Simulation summary

compound; symmetry; case; theory; remark; substitution energy E_sub [eV]
P4Sr3; Cc; Se_P center (8-fold site), 1 of 16 replaced; PBEsol; -; 0.17
Al2GaP3; P3m1; Pb_Al center (site 2 of 2), 1 of 8 replaced; SevenNet-0 (machine-learned potential); -; 2.44
Nb2CAl; R-3m; N substituting for C, 1 in 7; PBE; -; -0.63
As3Ga5P2; R3m; N_P center (site 2 of 2), 1 of 8 replaced; LDA; doubtful: it includes the strain energy of another functional's geometry; 0.94
willemite-II Si3N4; I-43d; C substituting for N, 1 in 16; SCAN; doubtful: it includes the strain energy of another functional's geometry; 3.21
AsGa4P3; Amm2; Ge_Ga center (next to 2 As and 2 P), 1 of 16 replaced; r2SCAN; -; 1.89
MgO6Zn5; P3m1; Cl_O center (site 1 of 6), 1 of 24 replaced; PBE+D3; doubtful: it includes the strain energy of another functional's geometry; 2.99
Al4CuRh; I422; Cd_Al center, 1 of 16 replaced; PBE; -; 0.79
Se6Sn2Ti; P-3m1; In_Sn center, 1 of 8 replaced; PET-OMat-S (machine-learned potential); doubtful: it includes the strain energy of another functional's geometry; 0.48
1T-Se2Ti; P-3m1; Sc_Ti center, (0001)-oriented, in-plane biaxial strain of -3.6%, 1 of 9 sites doped; LDA; doubtful: it includes the strain energy of another functional's geometry; -0.22
AlAsGa2P2; P3m1; Si_As center, 1 of 4 replaced; PBEsol+D3; doubtful: it includes the strain energy of another functional's geometry; 1.52
Ba2HfO6Zr; P4/mmm; Ca_Ba center, 1 of 6 replaced; r2SCAN; -; 0.83
HfSSe; P21/m; Cl_S center, 1 of 8 replaced; PBE+D3(BJ); -; -0.04
Ge3N8Si3; C2; Ga_Ge center (site 2 of 2), 1 of 6 replaced; MACE-MPA-0 (machine-learned potential); -; 0.06
Bi3SbTe6; R3m; Hf substituting for Bi (site 2 of 3), 1 in 12; rev-vdW-DF2; doubtful: it includes the strain energy of another functional's geometry; -0.94
Au3RbSe2; P-3m1; Sb_Se center, 1 of 12 replaced; MACE-MPA-0 (machine-learned potential); -; 0.99